Compound; Symmetry; Functional; Result
cubic Cs2SrZnCl6; Fm-3m; r2SCAN with spin–orbit coupling; "valence spin splitting 0.00 meV; valence spin splitting coefficient α 0.00 eV Å; conduction spin splitting 0.00 meV; conduction spin splitting coefficient α 0.00 eV Å"
Tl3(SeO4)F; P-43m; r2SCAN with spin–orbit coupling; "valence spin splitting 0.00 meV; conduction spin splitting 0.00 meV"
triclinic C15H11BrO3S; P-1; r2SCAN with spin–orbit coupling; "valence spin splitting 0.00 meV; valence spin splitting coefficient α 0.00 eV Å; conduction spin splitting 0.00 meV; conduction spin splitting coefficient α 0.00 eV Å"
K3Ca2TaO6; C2/m; r2SCAN with spin–orbit coupling; "valence spin splitting 0.00 meV; valence spin splitting coefficient α 0.00 eV Å; conduction spin splitting 0.00 meV; conduction spin splitting coefficient α 0.00 eV Å"
triclinic ordered In0.5Al0.5Se; P-1; r2SCAN with spin–orbit coupling; "valence spin splitting 0.00 meV; valence spin splitting coefficient α 0.00 eV Å; conduction spin splitting 0.00 meV; conduction spin splitting coefficient α 0.00 eV Å"
skutterudite Ge3Ir2Se3; -; r2SCAN with spin–orbit coupling; "valence spin splitting 0.00 meV; valence spin splitting coefficient α 0.00 eV Å; conduction spin splitting 0.00 meV; conduction spin splitting coefficient α 0.00 eV Å"
C6H13NO4; P2/c; r2SCAN with spin–orbit coupling; "valence spin splitting 0.00 meV; valence spin splitting coefficient α 0.00 eV Å; conduction spin splitting 0.00 meV; conduction spin splitting coefficient α 0.00 eV Å"
cubic CaPtZn4; F-43m; r2SCAN with spin–orbit coupling; "valence spin splitting 19 meV; conduction spin splitting 0.00 meV; conduction spin splitting coefficient α 0.15 eV Å"
tetragonal FrRa2Nb3O10; P4/mmm; r2SCAN with spin–orbit coupling; "valence spin splitting 0.00 meV; valence spin splitting coefficient α 0.00 eV Å; conduction spin splitting 0.00 meV; conduction spin splitting coefficient α 0.00 eV Å"
monoclinic GeSiSe3; C2/m; r2SCAN with spin–orbit coupling; "valence spin splitting 0.00 meV; valence spin splitting coefficient α 0.00 eV Å; conduction spin splitting 0.00 meV; conduction spin splitting coefficient α 0.00 eV Å"
monoclinic CaZnTeO5; C2/c; r2SCAN with spin–orbit coupling; "valence spin splitting 0.00 meV; valence spin splitting coefficient α 0.00 eV Å; conduction spin splitting 0.00 meV; conduction spin splitting coefficient α 0.00 eV Å"
rhombohedral Li8CeSe6; R-3; r2SCAN with spin–orbit coupling; "valence spin splitting 0.00 meV; valence spin splitting coefficient α 0.00 eV Å; conduction spin splitting 0.00 meV; conduction spin splitting coefficient α 0.00 eV Å"